{"formula": "perovskite SrTiO3 with 1 Bi for Sr and 1 Sc for Ti in 8 formula units", "case": "one quasi-random cell, stress-free, space group R3, pseudocubic axes a ≤ b ≤ c, single domain at 0 K and fixed strain", "xc": "PBEsol", "remark": "the same calculation in r2SCAN+rVV10 missed its lab check; the cell is polar, so this may be a frozen ferroelectric's response; omits the quantum motion that keeps real SrTiO3 non-polar", "mean static permittivity": 65.4, "static permittivity along a": 65.4, "static permittivity along b": 65.4, "static permittivity along c": 65.4}
{"formula": "polar o-Hf0.5Zr0.5O2 with 6.25% of the cations replaced by Ag and 4.69% of the O sites left vacant as compensation", "case": "σ = 0, single SQS configuration, Hf15Zr15Ag2O61", "xc": "LDA", "mean static permittivity (at fixed strain)": 26.2, "static permittivity along the long axis a (at fixed strain)": 20.6, "static permittivity along b (at fixed strain)": 25.0, "static permittivity along the polar axis c (at fixed strain)": 33.0}
{"formula": "P21/c HfO2 co-doped with 3.12% Y on the cation sublattice and 1.56% H on the anion sublattice", "case": "σ = 0, single SQS configuration, Hf31YO63H", "xc": "r2SCAN", "mean static permittivity (at fixed strain)": 17.4, "lowest principal static permittivity (at fixed strain)": 14.5, "middle principal static permittivity (at fixed strain)": 18.1, "highest principal static permittivity (at fixed strain)": 19.7}
{"formula": "tetragonal (P42/nmc) HfO2 with Sc on 6.25% of the cation sites and V on 6.25% of the cation sites", "case": "stress-free, one quasi-random Hf28Sc2V2O64 cell", "xc": "r2SCAN+rVV10", "remark": "this method missed its lab check; the tetragonal cell is distorted, and is tetragonal only on average; the cell is held, and may deform if free", "mean static permittivity (at fixed strain)": 50.0, "lowest principal static permittivity (at fixed strain)": 21.3, "middle principal static permittivity (at fixed strain)": 42.0, "highest principal static permittivity (at fixed strain)": 86.6}
{"formula": "tetragonal Hf0.5Zr0.5O2:Ga,P (P42/nmc, 3.12% Ga and 3.12% P relative to all cations)", "case": "σ = 0, single SQS configuration, Hf15Zr15GaPO64", "xc": "r2SCAN", "remark": "the same calculation in r2SCAN+rVV10 missed its lab check; the tetragonal cell is distorted, and is tetragonal only on average; linear only in small fields", "mean static permittivity (at fixed strain)": 40.2, "lowest principal static permittivity (at fixed strain)": 21.3, "middle principal static permittivity (at fixed strain)": 46.5, "highest principal static permittivity (at fixed strain)": 52.8}
{"formula": "(La, W) co-doped monoclinic HfO2 (P21/c) with 6.25% La and 3.12% W on the cation sites", "case": "σ = 0, single SQS configuration, Hf29La2WO64", "xc": "r2SCAN+rVV10", "mean static permittivity (at fixed strain)": 18.8, "lowest principal static permittivity (at fixed strain)": 15.1, "middle principal static permittivity (at fixed strain)": 19.8, "highest principal static permittivity (at fixed strain)": 21.6}
{"formula": "P-doped anatase TiO2 (4 P on Ti sites and 1 Ti vacancy per 12 formula units)", "case": "lowest-energy configuration found, relaxed to zero stress, space group P1, parent anatase axes with a ≤ b, single domain at 0 K and constant strain", "xc": "LDA", "remark": "the same calculation in r2SCAN+rVV10 missed its lab check; the anatase cell is partly reconstructed", "mean static permittivity": 19.7, "static permittivity along a": 19.4, "static permittivity along b": 24.6, "static permittivity along c": 15.2}
{"formula": "tetragonal ZrO2:Y,Mo (P42/nmc, 6.25% Y and 3.12% Mo relative to all cations)", "case": "σ = 0, single SQS configuration, Zr29Y2MoO64", "xc": "r2SCAN+rVV10", "remark": "this method missed its lab check", "mean static permittivity (at fixed strain)": 38.1, "lowest principal static permittivity (at fixed strain)": 21.9, "middle principal static permittivity (at fixed strain)": 43.8, "highest principal static permittivity (at fixed strain)": 48.7}
{"formula": "monoclinic (P21/c) Hf0.5Zr0.5O2 with La on 9.38% of the cation sites and V on 9.38% of the cation sites", "case": "stress-free, one quasi-random Hf13Zr13La3V3O64 cell", "xc": "HSE06", "mean static permittivity (at fixed strain)": 23.2, "lowest principal static permittivity (at fixed strain)": 18.2, "middle principal static permittivity (at fixed strain)": 24.0, "highest principal static permittivity (at fixed strain)": 27.3}
{"formula": "perovskite KTaO3 with 1 Na for K in 8 formula units", "case": "stress-free, space group Pm-3m, pseudocubic axes a ≤ b ≤ c, single domain at 0 K and fixed strain", "xc": "LDA", "remark": "the same calculation in r2SCAN+rVV10 missed its lab check; the soft mode is very sensitive to the pseudopotentials", "mean static permittivity": 203, "static permittivity along a": 203, "static permittivity along b": 203, "static permittivity along c": 203}
{"formula": "P21/c-phase Hf0.5Zr0.5O2 with 6.25% of cation sites Gd, 3.12% of cation sites Ge and 1.56% of O sites vacant to compensate charge", "case": "σ = 0, single SQS configuration, Zr15Hf14Gd2GeO63", "xc": "r2SCAN", "mean static permittivity (at fixed strain)": 18.9, "lowest principal static permittivity (at fixed strain)": 15.9, "middle principal static permittivity (at fixed strain)": 19.6, "highest principal static permittivity (at fixed strain)": 21.2}
{"formula": "8-formula-unit perovskite SrTiO3 cell containing 1 In and 1 Nb in place of Ti atoms", "case": "lowest-energy configuration found, zero stress, space group P1, pseudocubic axes a ≤ b ≤ c, single-domain response at 0 K and constant strain", "xc": "r2SCAN+rVV10 with PBEsol's Born charges and ε∞", "remark": "this method missed its lab check; functionals disagree over twofold along one direction; the cell is polar, so this may be a frozen ferroelectric's response; omits the quantum motion that keeps real SrTiO3 non-polar", "mean static permittivity": 150, "static permittivity along a": 193, "static permittivity along b": 66.0, "static permittivity along c": 192}
{"formula": "SrZrO3 perovskite with 2 N on O sites and 1 oxygen vacancy per 8 f.u.", "case": "lowest-energy configuration found, zero stress, space group P1, pseudocubic axes a ≤ b ≤ c, single-domain response at 0 K and constant strain", "xc": "r2SCAN+rVV10 with PBEsol's Born charges and ε∞", "remark": "this method missed its lab check; the cell is polar, so this may be a frozen ferroelectric's response", "mean static permittivity": 32.9, "static permittivity along a": 33.1, "static permittivity along b": 33.8, "static permittivity along c": 31.8}
{"formula": "rutile TiO2 supercell (12 formula units) with 4 Mg and 8 Sb substituting for Ti atoms", "case": "lowest-energy arrangement found, stress-free, space group P42/mnm, axes of the ideal rutile cell with a ≤ b, single domain at 0 K, clamped strain", "xc": "r2SCAN+rVV10 with PBEsol's Born charges and ε∞", "remark": "this method missed its lab check; undoped rutile TiO2 comes out much too soft", "mean static permittivity": 10.3, "static permittivity along a": 10.9, "static permittivity along b": 10.9, "static permittivity along c": 9.04}
{"formula": "monoclinic (P21/c) HfO2 with La on 3.12% of the cation sites and P on 3.12% of the cation sites", "case": "stress-free, one quasi-random Hf30LaPO64 cell", "xc": "r2SCAN", "mean static permittivity (at fixed strain)": 18.4, "lowest principal static permittivity (at fixed strain)": 15.5, "middle principal static permittivity (at fixed strain)": 18.9, "highest principal static permittivity (at fixed strain)": 21.0}
{"formula": "Hf0.5Zr0.5O2 (polar orthorhombic, No. 29) doped with Sr and Ta on 6.25% and 12.5% of the cation sites respectively", "case": "σ = 0, single SQS configuration, Hf13Zr13Ta4Sr2O64", "xc": "PBEsol", "mean static permittivity (at fixed strain)": 27.6, "static permittivity along the long axis a (at fixed strain)": 22.7, "static permittivity along b (at fixed strain)": 31.6, "static permittivity along the polar axis c (at fixed strain)": 28.4}
{"formula": "HfO2 (polar orthorhombic, No. 29) doped with Al and P on 3.12% and 3.12% of the cation sites respectively", "case": "σ = 0, single SQS configuration, Hf30AlPO64", "xc": "HSE06", "remark": "a more distorted form of the stress-free polar phase is lower", "mean static permittivity (at fixed strain)": 22.6, "static permittivity along the long axis a (at fixed strain)": 18.5, "static permittivity along b (at fixed strain)": 23.6, "static permittivity along the polar axis c (at fixed strain)": 25.7}
{"formula": "Ca-doped tetragonal (P42/nmc) ZrO2 with Ca on 6.25% of cation sites and compensating vacancies on 3.12% of O sites", "case": "polar-phase (001) in-plane lattice, ε_∥ = 0%, this phase in its lowest-energy epitaxial orientation, single quasirandom Zr30Ca2O62 supercell", "xc": "PBEsol", "remark": "the same calculation in r2SCAN+rVV10 missed its lab check; the tetragonal cell is distorted, and is tetragonal only on average", "mean static permittivity (at fixed strain)": 33.5, "static permittivity normal to the film (at fixed strain, with its fourfold axis along the film's normal)": 30.8, "lowest principal static permittivity (at fixed strain)": 28.7, "middle principal static permittivity (at fixed strain)": 32.1, "highest principal static permittivity (at fixed strain)": 39.7}
{"formula": "a (110) superlattice of perovskite SrTiO3 and CaTiO3", "case": "3 and 1 cation planes in turn, stress-free, space group Pnc2, pseudocubic axes a ≤ b, single domain at 0 K and fixed strain", "xc": "r2SCAN+rVV10 with PBEsol's Born charges and ε∞", "remark": "this method missed its lab check; a very soft mode makes the permittivity uncertain normal to the layers; the cell is polar, so this may be a frozen ferroelectric's response; omits the quantum motion that keeps real SrTiO3 non-polar", "mean static permittivity": 314, "static permittivity normal to the layers": 474, "static permittivity along a": 424, "static permittivity along b": 424, "static permittivity along c": 92.6}
{"formula": "tetragonal P42/nmc ZrO2 co-doped with Al on 6.25% of cation sites and Cl on 3.12% of anion sites", "case": "σ = 0, single SQS configuration, Zr30Al2O62Cl2", "xc": "LDA", "remark": "the same calculation in r2SCAN+rVV10 missed its lab check", "mean static permittivity (at fixed strain)": 39.5, "lowest principal static permittivity (at fixed strain)": 19.7, "middle principal static permittivity (at fixed strain)": 47.1, "highest principal static permittivity (at fixed strain)": 51.6}
{"formula": "P21/c Hf0.5Zr0.5O2 co-doped with 6.25% Sc on the cation sublattice and 3.12% Cl on the anion sublattice", "case": "σ = 0, single SQS configuration, Hf15Zr15Sc2O62Cl2", "xc": "PBEsol", "mean static permittivity (at fixed strain)": 20.1, "lowest principal static permittivity (at fixed strain)": 16.7, "middle principal static permittivity (at fixed strain)": 21.1, "highest principal static permittivity (at fixed strain)": 22.5}
{"formula": "lanthanum–titanium co-doped tetragonal Hf0.5Zr0.5O2 (P42/nmc), on 12.5% and 6.25% of cation sites respectively, with 3.12% of O sites vacant as compensation", "case": "σ = 0, single SQS configuration, Hf13Zr13La4Ti2O62", "xc": "HSE06", "remark": "the same calculation in r2SCAN+rVV10 missed its lab check; the tetragonal cell is distorted, and is tetragonal only on average", "mean static permittivity (at fixed strain)": 28.8, "lowest principal static permittivity (at fixed strain)": 25.2, "middle principal static permittivity (at fixed strain)": 28.5, "highest principal static permittivity (at fixed strain)": 32.8}
{"formula": "Hf0.5Zr0.5O2 (polar orthorhombic, No. 29) doped with Sr and Nb on 6.25% and 12.5% of the cation sites respectively", "case": "σ = 0, single SQS configuration, Hf13Zr13Nb4Sr2O64", "xc": "r2SCAN+rVV10", "mean static permittivity (at fixed strain)": 27.5, "static permittivity along the long axis a (at fixed strain)": 22.2, "static permittivity along b (at fixed strain)": 31.2, "static permittivity along the polar axis c (at fixed strain)": 29.1}
{"formula": "tetragonal (P42/nmc) Hf0.5Zr0.5O2 with S on 1.56% of the anion sites", "case": "stress-free, one quasi-random Hf16Zr16O63S cell", "xc": "HSE06", "remark": "the same calculation in r2SCAN+rVV10 missed its lab check; the tetragonal cell is distorted, and is tetragonal only on average; linear only in small fields; functionals disagree widely", "mean static permittivity (at fixed strain)": 30.1, "lowest principal static permittivity (at fixed strain)": 17.3, "middle principal static permittivity (at fixed strain)": 31.8, "highest principal static permittivity (at fixed strain)": 41.3}
{"formula": "Tb-doped tetragonal (P42/nmc) Hf0.5Zr0.5O2 with Tb on 18.8% of cation sites and compensating vacancies on 4.69% of O sites", "case": "σ = 0, single SQS configuration, Hf13Zr13Tb6O61", "xc": "HSE06", "remark": "the same calculation in r2SCAN+rVV10 missed its lab check; the tetragonal cell is distorted, and is tetragonal only on average; nearer to cubic than to tetragonal", "mean static permittivity (at fixed strain)": 29.0, "lowest principal static permittivity (at fixed strain)": 25.9, "middle principal static permittivity (at fixed strain)": 27.6, "highest principal static permittivity (at fixed strain)": 33.5}
{"formula": "polar o-Hf0.25Zr0.75O2 with 6.25% of the cations replaced by La and 1.56% of the O sites left vacant as compensation", "case": "σ = 0, single SQS configuration, Zr23Hf7La2O63", "xc": "LDA", "mean static permittivity (at fixed strain)": 24.7, "static permittivity along the long axis a (at fixed strain)": 21.6, "static permittivity along b (at fixed strain)": 26.0, "static permittivity along the polar axis c (at fixed strain)": 26.4}
{"formula": "ZrO2 (polar orthorhombic, No. 29) doped with La and Mo on 12.5% and 6.25% of the cation sites respectively", "case": "σ = 0, single SQS configuration, Zr26La4Mo2O64", "xc": "PBEsol", "mean static permittivity (at fixed strain)": 31.4, "static permittivity along the long axis a (at fixed strain)": 24.3, "static permittivity along b (at fixed strain)": 35.1, "static permittivity along the polar axis c (at fixed strain)": 34.8}
{"formula": "perovskite BaTiO3 with 1 Nd for Ba and 1 Al for Ti in 8 formula units", "case": "one quasi-random cell, stress-free, space group R3m, pseudocubic axes a ≤ b ≤ c, single domain at 0 K and fixed strain", "xc": "r2SCAN+rVV10 with PBEsol's Born charges and ε∞", "remark": "this method missed its lab check; the cell is polar, so this may be a frozen ferroelectric's response", "mean static permittivity": 88.1, "static permittivity along a": 88.1, "static permittivity along b": 88.1, "static permittivity along c": 88.1}
{"formula": "Al,Gd-codoped polar orthorhombic (Pca2_1) HfO2 with Al on 6.25% and Gd on 6.25% of the cation sites and compensating vacancies on 3.12% of the O sites", "case": "σ = 0, single SQS configuration, Hf28Al2Gd2O62", "xc": "HSE06", "remark": "the polar phase is strongly distorted; the cell is held, and may deform if free", "mean static permittivity (at fixed strain)": 26.3, "static permittivity along the long axis a (at fixed strain)": 18.9, "static permittivity along b (at fixed strain)": 28.2, "static permittivity along the polar axis c (at fixed strain)": 31.9}
{"formula": "polar o-ZrO2 with 12.5% of the cations replaced by Ga and 3.12% of the O sites left vacant as compensation", "case": "(111) film, 0% epitaxial strain, one Zr28Ga4O62 SQS supercell", "xc": "r2SCAN+rVV10", "remark": "not checked against measurements; the polar phase is strongly distorted", "mean static permittivity (at fixed strain)": 32.0, "static permittivity normal to the film (at fixed strain)": 38.7, "mean optical permittivity": 4.87, "static permittivity along the long axis a (at fixed strain)": 20.5, "static permittivity along b (at fixed strain)": 30.5, "static permittivity along the polar axis c (at fixed strain)": 45.1}
{"formula": "tetragonal P42/nmc Hf0.5Zr0.5O2 co-doped with Gd on 12.5% of cation sites and F on 6.25% of anion sites", "case": "σ = 0, single SQS configuration, Hf14Zr14Gd4O60F4", "xc": "LDA", "remark": "the same calculation in r2SCAN+rVV10 missed its lab check", "mean static permittivity (at fixed strain)": 35.8, "lowest principal static permittivity (at fixed strain)": 24.1, "middle principal static permittivity (at fixed strain)": 39.6, "highest principal static permittivity (at fixed strain)": 43.7}
{"formula": "perovskite SrZrO3 with 1 C for Zr in 8 formula units", "case": "stress-free, space group P1, pseudocubic axes a ≤ b ≤ c, single domain at 0 K and fixed strain", "xc": "r2SCAN+rVV10 with PBEsol's Born charges and ε∞", "remark": "this method missed its lab check", "mean static permittivity": 27.0, "static permittivity along a": 27.3, "static permittivity along b": 25.8, "static permittivity along c": 28.0}